Simulation summary

We ran r2SCAN on Zn₆RhNi (Fmmm) and found that its electric field gradient V_zz at Ni is -3.18 ×10²¹ V/m², its EFG asymmetry (Ni) is 0.18, its magnitude of e²qQ/h at the Ni site is 12.4 MHz, its highest nuclear quadrupole resonance frequency of nickel is 6.25 MHz, its electric field gradient V_zz at Rh is -3.80 ×10²¹ V/m² and its EFG asymmetry (Rh) is 0.59. We ran r2SCAN on Cr₅V₆Si (Immm) and found that its volume is 12.6 A^3/atom. When AcCe₂Cs₃Se₆ (C2/m) is calculated with r²SCAN+rVV10 shifted to the HSE06 gap, the long-wavelength refractive index is 2.04, the ε_inf is 4.15, the n(589 nm) is 2.10, the optical birefringence (λ → ∞) is 0.065, the double refraction for 589 nm light is 0.076 and the ν_d is 24. When GaMgYCa (F4̄3m) is calculated with r2SCAN, the avg. Bader vol. (Ca) is 15.2 Å3, the avg. Bader vol. (Y) is 21.6 Å3, the avg. Bader vol. (Mg) is 24.9 Å3 and the avg. Bader vol. (Ga) is 40.1 Å3.